Li2ScNpSe4 (space group P2/m) was studied in r2SCAN meta-GGA, where its effective hole mass parallel to b equals 0.25 m_0, its effective mass of holes in a direction inclined at 12° to [101] equals 2.8 m_0 and its effective mass of holes in a direction inclined at 13° to [10−1] equals 12 m_0. Within r²SCAN+rVV10, C16H12FNO5S (space group P-1) is found to have an effective mass of holes in a direction inclined at 17° to [1−11] of 18 m_0 and an effective mass of holes in a direction inclined at 24° to [11−1] of 43 m_0.